Computed values

1. orthorhombic Cs₂Li₄SbAs (Pmm2, no. 25): r2SCAN+rVV10 energy above hull 24 meV/atom, cohesive energy 2.44 eV/atom, density 3.53 g/cm³, formation energy with spin-orbit coupling -0.705 eV/atom
2. triclinic Ba₂Cu₂NiF₁₂ (P1̄, no. 2): r2SCAN+U elastic constant (C45) -5.4 GPa, elastic constant (C46) 1.5 GPa, elastic constant (C56) -3.8 GPa
3. Na2Co(PO4)F (Pbcn): r2SCAN+U formation energy -2.41 eV/atom
4. orthorhombic Zr₂CoNi (Amm2, no. 38): r²SCAN volume 16.4 Å³/atom
5. tetragonal Sr₂RhCu₃Sn₄ (P4̄m2, no. 115): r²SCAN field gradient Vzz (Sr) -0.93 ×10²¹ V/m², field gradient's asymmetry (Sr) 0.41, quadrupole coupling size (Sr) 6.85 MHz, highest NQR line (Sr) 1.13 MHz, field gradient Vzz (Rh) 0.17 ×10²¹ V/m², field gradient's asymmetry (Rh) 0.00
6. monoclinic Ag₃ZnGa (C2/m, no. 12): r²SCAN interband ε2 (0.5 eV) 66, interband ε2 (0.75 eV) 56, interband ε2 (1 eV) 50, interband ε2 (1.25 eV) 32, interband ε2 (1.5 eV) 22, interband ε2 (2 eV) 21
7. monoclinic In₃NpF₇ (Cm, no. 8): r²SCAN magnetic moment 0.27 μB/atom
8. monoclinic IrPd₃Ge₄ (Pm, no. 6): r²SCAN mean Bader basin volume (Ir) 19.1 Å³, mean Bader basin volume (Pd) 16.8 Å³, mean Bader basin volume (Ge) 14.5 Å³